PBE run on VFe₂Sn (#225), Sb_Sn defect, x_Sb = 25% (remark: not the ground state) finished: density of states within about 0.4 eV of the Fermi energy = 1.061 states/eV per atom, spin polarisation of the electronic states near the Fermi level = 39.73 %, net magnetic moment of the simulation cell (spin only) = 4.57 μB, maximum site-projected spin moment = 0.787 μB